DFT results

formula, symmetry, case, functional, remark, result
Co3O4, Fd-3m, -, r²SCAN, "doubtful: the moment doesn't fit the electron count, so bands are partly filled on this k-mesh", theoretical gap between filled and empty levels 0.000 eV
ordered In0.75Al0.25P0.625Sb0.375, Pm, "V_In^× defect (site 6 of 6), supercell of 32 atoms", r²SCAN, "doubtful: the moment doesn't fit the electron count, so bands are partly filled on this k-mesh", theoretical gap between filled and empty levels 0.000 eV; theoretical widest gap near the Fermi level 0.212 eV
Mn2CoAl, F-43m, "Cd substituting for Mn (next to 4 Co and 4 Mn), 1 in 16", r²SCANh, -, theoretical gap between filled and empty levels 0.000 eV
UI2O8, P21/c, "Cl_O defect (site 2 of 4), 1 out of 32", DD-r²SCANH, -, theoretical gap between filled and empty levels 3.606 eV; net spin moment of the cell 1 μB; largest spin moment on one atom 1.088 μB
FeSeS, P21/c, "Sb_S defect, 1 out of 8", WC, "doubtful: the moment doesn't fit the electron count, so bands are partly filled on this k-mesh", theoretical gap between filled and empty levels 0.000 eV
MgLa4Ru, F-43m, "Mn substituting for Ru, 1 in 4", r²SCAN+rVV10, "doubtful: the moment doesn't fit the electron count, so bands are partly filled on this k-mesh", theoretical gap between filled and empty levels 0.000 eV
Sc3BSn, R-3m, "Sb_Sn defect, 1 out of 7", HSE06, -, theoretical gap between filled and empty levels 0.000 eV
antiperovskite Ba3SnO, Pm-3m, "Se_O defect, 1 out of 8", PBEsol, -, theoretical gap between filled and empty levels 0.000 eV
NaCu2H2Se2O10, C2/m, "V_O^× defect (site 2 of 4), supercell of 34 atoms", HSE06, -, theoretical gap between filled and empty levels 0.000 eV; net spin moment of the cell 2 μB; largest spin moment on one atom 0.628 μB
Ca4SmB3O10, Cm, -, HSE06, -, theoretical gap between filled and empty levels 4.552 eV; largest spin moment on one atom 4.906 μB
In5P2AsSb2, F222, "Zn substituting for In (next to 4 Sb), 1 in 15", r²SCAN+rVV10, -, theoretical gap between filled and empty levels 0.000 eV
ordered Hf0.2Ti0.8S2, P-3m1, "V_S^× defect (site 5 of 5), supercell of 45 atoms", r²SCAN+D3(BJ), -, theoretical gap between filled and empty levels 0.000 eV
MgVO3, Cmcm, "Nb_V defect, 1 out of 8", HSE06, -, theoretical gap between filled and empty levels 1.854 eV; net spin moment of the cell 8 μB; largest spin moment on one atom 1.064 μB
brownmillerite-type dicalcium aluminate, -, "Cu_Ca defect, 1 out of 8", r²SCAN+D3(BJ), -, theoretical gap between filled and empty levels 1.329 eV
InGa3Al2As6, P1, "V_As^× defect (site 3 of 6), supercell of 24 atoms", LDA, -, theoretical gap between filled and empty levels 0.000 eV
Ga2B3P5, Imm2, "Si_P defect (next to 1 B), 1 out of 15", LDA, -, theoretical gap between filled and empty levels 0.000 eV